According to hybrid DFT (HSE06), Mg on Hf's site next to Si on Hf's site in HfZrO4 (Pc) (polar orthorhombic phase, Hf and Zr in alternate (001) planes, charge -1, spin 1/2, about C1 symmetry, nucleus: Zr with 7 O at 2.10 to 2.22 Å, 2.15 Å from the atom with the most spin) (remark: this charge is never the stable one; the isotropic part lacks core polarization) has an axial hyperfine parameter b of ⁹¹Zr (defined by A∥ = a + 2b) of -0.53 MHz.
According to DD-PBE0 on HSE06 geometries, Ir substituting for Zr in monoclinic zirconium dioxide (charge +2, spin 3/2, about C1 symmetry, nucleus: Zr with 7 O at 2.04 to 2.25 Å, 3.23 Å from the atom with the most spin) (remark: hardly checked against measurements for such a metal; the isotropic part lacks core polarization) has an axial hyperfine parameter b of ⁹¹Zr (defined by A∥ = a + 2b) of -1.05 MHz.